Calculated properties

1. a-InGaZnO$_4$ at a low density of 5.24 g/cm³, Ga atom (bonded to 4 O; 3.80 Å from the defect) at an O vacancy (charge 0; the missing O was bonded to 2 Ga and 1 Zn; nearest metals Zn at 1.5 Å, Ga at 1.5 Å, Ga at 2.6 Å, In at 3.3 Å and In at 3.8 Å): DFT (r2SCAN) (remark: such values missed their lab check; a learned potential made the glass; includes a lasting rearrangement of the glass) ⁷¹Ga quadrupolar coupling constant C_Q 18.4 MHz, electric field gradient asymmetry parameter 0.78
2. am-Ga$_2$O$_3$, Ga atom (bonded to 5 O at 1.86 to 2.24 Å), defect-free, quenched sample 4: DFT (r2SCAN) (remark: such values missed their lab check; a learned potential made the glass) ⁷¹Ga quadrupolar coupling constant C_Q -17.6 MHz, electric field gradient asymmetry parameter 0.77
3. amorphous In-Ga-Zn-O (In:Ga:Zn = 3:2:1), Ga atom (bonded to 6 O at 1.94 to 2.06 Å), defect-free, quenched sample 2: LAK on r2SCAN geometries (remark: such values missed their lab check; a learned potential made the glass) ⁷¹Ga quadrupolar coupling constant C_Q 7.1 MHz
4. amorphous In-Ga-Zn oxide (In:Ga:Zn = 1:3:2), Ga atom (bonded to 4 O; 2.11 Å from the defect) at an O vacancy holding one H (charge +1; as H on metal; the missing O was bonded to 2 Ga and 1 Zn; nearest metals Ga at 1.7 Å, Zn at 1.9 Å, Ga at 2.1 Å, Ga at 2.9 Å and In at 3.5 Å): HSE06 on r2SCAN geometries (remark: such values missed their lab check; a learned potential made the glass) ⁷¹Ga quadrupolar coupling constant C_Q 25.3 MHz
5. amorphous In-Ga-Zn oxide (In:Ga:Zn = 2:1:2), Ga atom (bonded to 4 O; to 5 O without the defect; 2.93 Å from the defect) at interstitial H (charge +1; as a hydroxyl; nearest metals In at 2.5 Å, Ga at 2.7 Å, In at 2.7 Å, In at 2.9 Å and Ga at 2.9 Å): LAK on r2SCAN geometries (remark: such values missed their lab check; a learned potential made the glass) ⁷¹Ga quadrupolar coupling constant C_Q -22.9 MHz
6. amorphous Ga-Zn-O with Ga:Zn = 2:1, Ga atom (bonded to 4 O at 1.84 to 1.87 Å), defect-free, quenched sample 1: DFT (r2SCAN) (remark: such values missed their lab check; a learned potential made the glass) ⁷¹Ga quadrupolar coupling constant C_Q 19.6 MHz, electric field gradient asymmetry parameter 0.88
7. amorphous In-Ga-O with In:Ga = 1:5, Ga atom (bonded to 4 O; 2.63 Å from the defect) at interstitial H (charge -1; as a hydroxyl; nearest metals Ga at 2.6 Å, Ga at 2.6 Å, In at 2.8 Å, Ga at 3.1 Å and Ga at 3.1 Å): LAK on r2SCAN geometries (remark: such values missed their lab check; a learned potential made the glass; metals trap two of the electrons, and in HSE06 such forms are almost never as stable as charge +1) ⁷¹Ga quadrupolar coupling constant C_Q -14.6 MHz
8. amorphous In-Ga-Zn-O (In:Ga:Zn = 1:2:1), Ga atom (bonded to 4 O; 2.23 Å from the defect) at interstitial H (charge -1; as H on metal; nearest metals In at 1.8 Å, Ga at 2.2 Å, Ga at 2.7 Å, Zn at 3.1 Å and In at 3.1 Å): DFT (r2SCAN) (remark: such values missed their lab check; a learned potential made the glass; usually not the lowest form at this charge) ⁷¹Ga quadrupolar coupling constant C_Q 17.4 MHz, electric field gradient asymmetry parameter 0.49